[r2SCAN+rVV10] a-Si–Mg–Al–O (28.8 at.% Si, 4.2 at.% Mg, 2.1 at.% Al and 64.9 at.% O) (remark: a learned potential made the glass): density (d) = 2.331 g/cm^3, Young's modulus = 73.9 GPa, average cation coordination = 4.06, mean bond length ⟨d⟩ = 1.683 angstrom, energy of formation = -2.96 eV/atom
[r2SCAN with HSE06's shift] a-GeSbSe (atomic ratio Ge:Sb:Se = 38:19:43) (remark: a learned potential made the glass; this method failed a lab check: Tauc gap, between like materials): theoretical optical band gap (Tauc) = 0.715 eV
[r2SCAN with HSE06's shift] amorphous Al67Si25Hf8 oxide (remark: a learned potential made the glass): theoretical optical band gap (Tauc) = 6.06 eV, refractive index at a wavelength of 633 nm = 1.662
[DFT-r2SCAN] amorphous Zr52Hf37Sc11 oxide (remark: a learned potential made the glass): dielectric constant κ (static) = 21.6
[r2SCAN+rVV10] a-Al–Zr–Hf–O (17.4 at.% Al, 10.9 at.% Zr, 8 at.% Hf and 63.8 at.% O) (remark: a learned potential made the glass): density (d) = 5.546 g/cm^3, Young's modulus = 146 GPa, average cation coordination = 5.58, mean bond length ⟨d⟩ = 1.996 angstrom, energy of formation = -3.46 eV/atom
[r2SCAN with HSE06's shift] amorphous Si48H42N10 at 2.176 g/cm³ (remark: a learned potential made the glass; this method failed a lab check: refractive index): refractive index at a wavelength of 633 nm = 2.961
[r2SCAN+rVV10] a-Ta–Zr–O (17.1 at.% Ta, 13.4 at.% Zr and 69.5 at.% O) (remark: a learned potential made the glass): density (d) = 7.058 g/cm^3, Young's modulus = 113 GPa, average cation coordination = 6.17, mean bond length ⟨d⟩ = 2.052 angstrom, energy of formation = -3.29 eV/atom
[DFT-r2SCAN] a-Zr–Sr–Ta–O (27.1 at.% Zr, 3.4 at.% Sr, 3.4 at.% Ta and 66.1 at.% O) (remark: a learned potential made the glass): dielectric constant κ (static) = 23.1